In3P2As (P6_3mc) was studied in LDA (remark: without LO-TO splitting), where its highest Γ-point phonon frequency equals 332 cm^-1.
Within GGA-PBEsol, alpha-Ta5Si3 (I4/mcm) is found to have a near-Fermi-level density of states (DOS, window half-width ≈ 0.4 eV) of 0.377 states/eV per atom.
Within GFN1-xTB (tight binding), ordered MoSSe0.75Te0.25 (Pm) (remark: doubtful: it relaxed to a cell whose proportions differ from the given one's by over 8%) is found to have a softest optical mode frequency at q = 0 (negative if unstable) of 24.65 cm^-1.
RbOH (Cmcm) (+2% equibiaxial strain in (001), other strain components zero) was studied in revPBE (remark: doubtful: it relaxed to a cell whose proportions differ from the given one's by over 8%), where its softest optical mode frequency at q = 0 (negative if unstable) equals 48.09 cm^-1.
Within HSE, BiSbSeTe2 (C2/m) (remark: doubtful: the step to a band edge, which was taken from another method's bands, may not hold here) is found to have a theoretical E_g^dir of 0.147 eV.
Within LDA, Cu2Sb (P4/nmm) (-0.75% biaxial strain in the (001) plane) is found to have a near-Fermi-level density of states (DOS, window half-width ≈ 0.2 eV) of 0.278 states/eV per atom, an E_strained − E_unstrained of 0.843 meV/atom and a mean in-plane stress σ_∥ (positive = tensile) of -1.224 GPa.
Within PET-OMAD-S (machine-learned potential), ZnInAlO4 (Imma) (+3.38% shear strain between [100] and [001]) is found to have an E_strained − E_unstrained of 4.004 meV/atom and a shear stress of 3.277 GPa.
Within GGA-PBEsol, GaAl2PAs2 (P3m1) (+1% uniaxial strain along [0001], other dimensions held) is found to have a mean nearest-neighbour distance of 2.420 Å, a shortest Al–X distance (X in the first shell) of 2.389 Å and a d_max from Al to its first coordination shell of 2.474 Å.
Within PET-OMat-S (machine-learned potential), MnCuB8 (C2/m) (external pressure of 1.5 GPa) is found to have a cell volume per atom of 7.7 Å^3/atom.
Within PBE0@PBE, K2SbNbO6 (Pmm2) (-1% biaxial strain in the (100) plane) is found to have a theoretical E_g^dir of 3.969 eV.
Within MACE-MPA-0 (machine-learned potential), Pb2TiRuO6 (Pmm2) (under biaxial strain of -1.6% in the (001) plane) is found to have an E_strained − E_unstrained of 4.078 meV/atom and a mean in-plane stress σ_∥ (positive = tensile) of -3.269 GPa.
Within r²SCAN, Ti3CN2 (C2/m) is found to have a formation energy per atom of -1.70 eV per atom.